Calculated properties

## Al2RhLi [Fm-3m]
WC results
near-Fermi-level density of states (DOS, window half-width ≈ 0.2 eV): 0.369 states/eV per atom
⟨vF⟩: 8.211 10⁵ m/s